Computed values

Si, doped with 10^18.61 cm⁻³ Al and 10^18.6 cm⁻³ Sb, grown at 400 °C with 10^−3.5 bar of hydrogen | HSE (25% exact exchange in Si, 33% in Ge) | thermal ionisation energy of the acceptor: 0.0413 eV
ZnTe (dopant: Li, doping density: 10^18.3/cm³, growth: 1000 °C at anion share 0.95) | HSE (33% exact exchange) | thermal ionisation energy of the acceptor: 0.0447 eV
ZnTe–32% MgTe solid solution with 10^15.87 cm⁻³ Li doping, grown at 1000 °C (anion share 0.9) | VASP (PBEsol with hybrid band edges) | thermal ionisation energy of the acceptor: 0.0967 eV | supersaturation Δμ: -1.29 eV
ZnO, doped with 10^18 cm⁻³ Li, grown at 1300 °C with anion share 0.9 and 10^0 bar of hydrogen, annealed at 750 °C | HSE (33% exact exchange) with charged-cell correction (remark: hydrogen from H2 or its compound with the anion, whichever gives it the lower chemical potential) | thermal ionisation energy of the acceptor: 0.499 eV
GaAs, doped with 10^18.3 cm⁻³ Be, grown at 575 °C with anion share 0.5 and 10^−0.5 bar of hydrogen, annealed at 575 °C | HSE (33% exact exchange) with PBEsol spin-orbit shift | thermal ionisation energy of the acceptor: 0.0205 eV
CuGaSe2, doped with 10^15 cm⁻³ Be, grown at 350 °C with anion share 1 and copper share 0.83 | HSE (33% exact exchange) | thermal ionisation energy of the acceptor: 0.0408 eV
CdTe alloyed with 25% MgTe, co-doped with 10^16.7 cm⁻³ Cu and 10^17.4 cm⁻³ O and grown at 700 °C with an anion share of 0 | VASP (PBEsol) | thermal ionisation energy of the acceptor: 0.150 eV
magnesium-doped Ga2O3 with a dopant concentration of 10^15.5 cm⁻³, annealed at 750 °C after growth at 750 °C, an anion share of 1 and a hydrogen partial pressure of 10^0 bar | HSE (33% exact exchange) with charged-cell correction (remark: hydrogen from H2 or its compound with the anion, whichever gives it the lower chemical potential) | thermal ionisation energy of the acceptor: 1.25 eV
Si_(1−x)Ge_x (x = 28%) doped with 10^19.45 cm⁻³ Ga and grown at 700 °C | HSE (25% exact exchange in Si, 33% in Ge) | thermal ionisation energy of the acceptor: 0.0397 eV
1200 °C-grown Si with 10^19.8/cm³ Ga doping | HSE (25% exact exchange in Si, 33% in Ge) | thermal ionisation energy of the acceptor: 0.0513 eV
cubic-phase GaN containing 10^15 magnesium atoms/cm³ and 10^19 indium atoms/cm³, grown in 10^0 bar of hydrogen at 900 °C (anion share 1) and subsequently heat-treated at 850 °C | VASP (PBEsol with hybrid band edges) (remark: hydrogen from H2 or its compound with the anion, whichever gives it the lower chemical potential) | thermal ionisation energy of the acceptor: 0.127 eV
beryllium-doped BP with a dopant concentration of 10^19.6 cm⁻³, annealed at 600 °C after growth at 1050 °C, an anion share of 0.5 and a hydrogen partial pressure of 10^−1 bar | HSE (25% exact exchange, 33% in cubic BN) | thermal ionisation energy of the acceptor: 0.0820 eV
900 °C-grown Ge with 10^20.3/cm³ Ga doping | Our DFT code (r2SCAN) | thermal ionisation energy of the acceptor: 0.00847 eV | log₁₀ solid solubility (cm⁻³): 20.94
4H-SiC crystal grown at 2000 °C (anion share 1) with Al incorporated at 10^20.2 cm⁻³ | HSE06 with charged-cell correction | thermal ionisation energy of the acceptor: 0.213 eV
GeO2, doped with 10^15 cm⁻³ Al, grown at 950 °C with anion share 1 and 10^0 bar of hydrogen, annealed at 950 °C | HSE (33% exact exchange) with charged-cell correction (remark: hydrogen from H2 or its compound with the anion, whichever gives it the lower chemical potential) | thermal ionisation energy of the acceptor: 0.692 eV
beryllium-doped BAs with a dopant concentration of 10^19.6 cm⁻³, annealed at 700 °C after growth at 850 °C, an anion share of 0.5 and a hydrogen partial pressure of 10^−1 bar | HSE (25% exact exchange, 33% in cubic BN) | thermal ionisation energy of the acceptor: 0.0488 eV
GaN (dopant: Mg, doping density: 10^17/cm³, growth: 900 °C at anion share 1) | VASP (PBEsol with hybrid band edges) | thermal ionisation energy of the acceptor: 0.529 eV
GaN with 48% AlN, doped with 10^15 cm⁻³ Mg, grown at 1400 °C with anion share 1 and 10^0 bar of hydrogen, annealed at 900 °C | VASP (PBEsol with hybrid band edges) (remark: hydrogen from H2 or its compound with the anion, whichever gives it the lower chemical potential) | thermal ionisation energy of the acceptor: 0.860 eV
magnesium-doped GaAs with a dopant concentration of 10^16.85 cm⁻³, annealed at 550 °C after growth at 580 °C, an anion share of 0.35 and a hydrogen partial pressure of 10^−1 bar | HSE (33% exact exchange) with charged-cell correction | thermal ionisation energy of the acceptor: 0.0209 eV
950 °C-annealed GaN with an AlN content of 24% and magnesium doping of 10^16 cm⁻³ (growth conditions: 950 °C, anion share 1, 10^0 bar hydrogen) | HSE (33% exact exchange) (remark: hydrogen from H2 or its compound with the anion, whichever gives it the lower chemical potential) | thermal ionisation energy of the acceptor: 0.568 eV
AlN, doped with 10^15.7 cm⁻³ Mg and 10^19 cm⁻³ In, grown at 1100 °C with anion share 1 and 10^0 bar of hydrogen, annealed at 850 °C | VASP (PBEsol with hybrid band edges) (remark: hydrogen from H2 or its compound with the anion, whichever gives it the lower chemical potential) | thermal ionisation energy of the acceptor: 1.22 eV
WS2 (dopant: Nb, doping density: 10^19.5/cm³, growth: 1100 °C at anion share 0.5) | HSE06 with charged-cell correction | thermal ionisation energy of the acceptor: 0.177 eV
ZnTe (dopant: P, doping density: 10^19.1/cm³, growth: 1000 °C at anion share 0.27) | HSE (33% exact exchange) with PBEsol spin-orbit shift | thermal ionisation energy of the acceptor: 0.0447 eV
750 °C-annealed GeO2 with a SnO2 content of 5% and indium doping of 10^15 cm⁻³ (growth conditions: 1050 °C, anion share 1, 10^0 bar hydrogen) | VASP (PBEsol with hybrid band edges) (remark: hydrogen from H2 or its compound with the anion, whichever gives it the lower chemical potential) | thermal ionisation energy of the acceptor: 0.118 eV
Cu2O doped to 10^16 atoms/cm³ with sodium and to 10^20.3 atoms/cm³ with silver (grown at 1100 °C, anion share 1) | VASP (PBEsol with hybrid band edges) | thermal ionisation energy of the acceptor: 0.145 eV
CuI (dopant: Zn, doping density: 10^15.1/cm³, growth: 350 °C at anion share 1) | HSE (33% exact exchange) with PBEsol spin-orbit shift | thermal ionisation energy of the acceptor: 0.150 eV
CuGaO2 grown at 850 °C (anion share 0.6, Cu share 1) with Mg at a doping level of 10^18.5 cm⁻³ | VASP (PBEsol with hybrid band edges) | thermal ionisation energy of the acceptor: 0.452 eV
AlN–5% GaN solid solution with 10^15.6 cm⁻³ Mg doping, grown at 1100 °C (anion share 1) | HSE (33% exact exchange) | thermal ionisation energy of the acceptor: 0.886 eV
WSe2 (dopant: Nb, doping density: 10^20.3/cm³, growth: 1100 °C at anion share 0.8) | HSE06 with PBEsol spin-orbit shift | thermal ionisation energy of the acceptor: 0.139 eV
AlN, doped with 10^16.5 cm⁻³ Mg, grown at 1000 °C with anion share 1 and 10^0 bar of hydrogen, annealed at 1000 °C | VASP (PBEsol with hybrid band edges) (remark: hydrogen from H2 or its compound with the anion, whichever gives it the lower chemical potential) | thermal ionisation energy of the acceptor: 1.22 eV
crystal of CuScO2 with magnesium doping of 10^20.2 per cm³, thermally annealed at 775 °C following 1100 °C growth at anion share 0.53 and copper share 1 under hydrogen at 10^−2 bar | HSE06 with PBEsol spin-orbit and vibrational shifts (remark: hydrogen from H2 or its compound with the anion, whichever gives it the lower chemical potential) | thermal ionisation energy of the acceptor: 0.256 eV
400 °C-annealed GaAs with an AlAs content of 35% and zinc doping of 10^18.4 cm⁻³ (growth conditions: 800 °C, anion share 0.6, 10^−1 bar hydrogen) | HSE (33% exact exchange) with PBEsol spin-orbit shift | thermal ionisation energy of the acceptor: 0.0521 eV